DFT results

| crystal | symmetry | case | theory | remark | result |
|---|---|---|---|---|---|
| pristine (101) facet of anatase TiO$_2$ | - | Mo atom (bonded to O and 4 Cl, and to O of the surface) of intact adsorbed MoOCl4, coverage 0.86 per nm² | r2SCAN on r2SCAN+rVV10 geometries | partly dissociated, with a bond stretched by over 18%; at best metastable, as a reacted form is lower | Bader charge of Mo (ground state) 2.48 e |
| initially bare Mo(100), then modified (added S: 10.1 per nm²) | - | recoil ejection of S from the surface, kick along the outward normal to the S atom, which has 4 S-Mo bonds to the surface and is outermost, 0.79 nm² cell at 0 K, one trajectory after a recoil of 5.7 eV | r2SCAN molecular dynamics | - | gain in potential energy (at 9.22 fs) 0.99 eV; gain in potential energy (at 20.33 fs) 2.72 eV; gain in potential energy (at 35.26 fs) 4.22 eV; gain in potential energy (at 52.57 fs) 4.78 eV; gain in potential energy (at 77.73 fs) 5.08 eV; gain in potential energy (at 111.7 fs) 5.17 eV |
| α-cristobalite SiO2(101) with 4.9 single silanols per nm² | - | band of the scissor of CH2 bonded to C and O (one mode per cell) at the reacting site after the step O-H* + SiMe3(OEt) → O-SiMe2(OEt)* + CH4, 1.6 nm² cell | rev-vdW-DF2 | not checked against measurements; the product may have lower forms | infrared intensity (per cell, field normal to the surface) 1.0 km/mol |
| MgO | Fm-3m | N on O's site, net spin 1 μB at charge +2 and 2 μB at charge +1 | DFT-HSE06 | one charge is never the lowest (negative U); a lower electronic state was found; from an extrapolated curve; such values missed their lab check | relaxation energy (charge +2, from the geometry of charge +1) 2.43 eV |
| elementary step CH$_3$CC* + * → CH$_2$CC* + H* on Mo$_5$Si$_3$(110) with Si termination | - | - | harmonic transition-state theory on rev-vdW-DF2 | this method missed its lab check on barriers; the barrier may be too low, as DFT didn't follow the whole path | log10 of the forward rate constant in s⁻¹ (200 °C) -1.9; log10 of the forward rate constant in s⁻¹ (300 °C) 0.5; log10 of the forward rate constant in s⁻¹ (400 °C) 2.1; log10 of the backward rate constant in s⁻¹ (300 °C, per site at unit coverages) 3.8 |
| sublimation Ga2(C11H23NO3)2(Me)2(s) → Ga2(C11H23NO3)2(Me)2(g) (C11H23NO3 has SMILES COCCN(CC(C)(C)[O-])CC(C)(C)[O-]) | - | molecular crystal, space group P-1, 1 formula unit per primitive cell, hypothetical packing copied from the Al analogue | rev-vdW-DF2 | this method missed its lab check on differences between like compounds | change in zero-point energy on sublimation -7.9 kJ/mol |
| the reactant complex of the gas-phase protolysis Nb(OH)F4 + H2O → Nb(OH)2F3 + HF | - | singlet | ωB97X-D3(BJ) | - | entropy at 298 K and 1 bar relative to the separated reactants -137.5 J/(mol K); total Hirshfeld charge on the first reactant's atoms -0.22 e |
| Ir adatom at a close-packed Nb(110) step | - | - | transition-state theory on RPBE with PBEsol's prefactor | the same calculation in r2SCAN+rVV10 missed its lab check on barriers; the adatom is metastable, as it's lower once it enters or rearranges the surface; the slab's magnetism may be an artefact | rate per path of hopping along the step's foot (25 °C) 1300 s⁻¹; rate per path of hopping along the step's foot (100 °C) 87000 s⁻¹; rate per path of hopping along the step's foot (250 °C) 1.1e+07 s⁻¹; rate per path of hopping along the step's foot (400 °C) 1.5e+08 s⁻¹ |
| antipolar o-HfO$_2$ (010) film (Pbca, freestanding, 6 cation layers thick) | - | indexed on a 10.0 × 5.2 × 5.0 Å cell, with 2 × (O replaced by 2 F) on each face per 50 Å² cell | r2SCAN+rVV10 | not checked against measurements | surface energy (mean of both faces, relative to the crystal and free HF and H2O at 0 K) 0.16 J/m2; energy relative to the bulk monoclinic (P21/c) phase and free HF and H2O at 0 K 66.4 meV per cation; energy of the crystal that it was cut from relative to the bulk monoclinic (P21/c) phase 24.0 meV per cation; magnitude of the difference between its faces' vacuum levels 0.00 eV |
| h-BN | P63/mmc | Al on B's site next to O on N's site, at the measured lattice, charge 0, spin 1/2, about Cs symmetry, nucleus: N with 2 B at 1.40 to 1.42 Å and 1 Al at 1.78 Å, 3.66 Å from the atom with the most spin, mean of 2 alike | PBEsol on HSE06 geometries | - | isotropic ¹⁴N hyperfine coupling a 2.68 MHz; axial ¹⁴N hyperfine coupling b (A∥ = a + 2b) 0.46 MHz; quadrupole coupling eQVzz/h of ¹⁴N -1.78 MHz; net spin on the atom (in its Voronoi cell) 0.007 electrons |
| a Ga vacancy near the interface of pseudomorphic Al0.5Ga0.5N on GaN(0001) | - | 1.0 Å into the GaN from interface 1, the Ga face, (0001), of GaN against Al0.5Ga0.5N, at a site bonded to 4 N | DFT-HSE06 | one site in one model; a broken-symmetry spin state; this method missed its lab check | effective correlation energy U (charge 0) 0.71 eV |
| tetragonal Ru$_2$Al$_3$ | I4/mmm | W diffusion via vacancies, on Al's site, paired with a vacancy of Al | DFT-r2SCAN | not checked against measurements; activation energies built on it missed their lab check | migration barrier (within the (001) plane) 1.73 eV; upper bound on the migration barrier (in all three dimensions) 4.10 eV; top of the highest hop in which the guest moves (above the lowest guest-vacancy pair) 1.73 eV |
| B-tantalum(V) oxide | - | Sn-on-Ta substitution | DFT-HSE06 | not checked against measurements | lowest stable charge -1 e |
| bare Ru(0001) | - | band of the up-and-down vibration of H bonded to three Ru (one mode per cell) at the reacting site after the step NH2* → NH* + H* (earlier: NH2 is adsorbed alone), 1.0 nm² cell | r2SCAN+rVV10 | such values missed their lab check in r2SCAN+rVV10; the product may have lower forms | harmonic wavenumber 1208 cm-1; harmonic wavenumber with D in place of H 856 cm-1 |
| a-Al$_2$O$_3$ with 7.2 surface OH sites per nm² | - | band of the bend of OH bonded to two Al (the highest in wavenumber of 3 such; 2 modes per cell) at the reacting site before the step O-H* + HfCl4 → O-HfCl3* + HCl, 1.1 nm² cell | rev-vdW-DF2 | such values missed their lab check in r2SCAN+rVV10; one small patch, and a learned potential made the glass; other bonds also changed, which the equation doesn't show | harmonic wavenumber (intensity-weighted mean) 1066 cm-1 |
| WO(CH$_3$O)F$_3$ + CH$_3$OH → WO(CH$_3$O)$_2$F$_2$ + HF (gas-phase protonolysis) | - | - | transition-state theory with Eckart tunneling on PW6B95-D3(BJ)//ωB97X-D3(BJ) | the same calculation in ωB97M-V missed its lab check on rates; overstated, as the saddle lies below the reactants | log10 of the rate constant in cm³ molecule⁻¹ s⁻¹ (100 °C, high-pressure limit) -15.1; log10 of the rate constant in cm³ molecule⁻¹ s⁻¹ (200 °C, high-pressure limit) -15.1; log10 of the rate constant in cm³ molecule⁻¹ s⁻¹ (300 °C, high-pressure limit) -15.1; log10 of the rate constant in cm³ molecule⁻¹ s⁻¹ (400 °C, high-pressure limit) -15.0 |